Computed values

## monoclinic zirconium(IV) oxide, F_O, Wyckoff 4e, neighbour shell 3 × Zr + 1 × O, d_avg = 2.21 Å
HSE06 results
shortest F–Zr bond length, q = 0: 2.14 Å
distance of the F atom from the lattice site, charge 0: 0.11 Å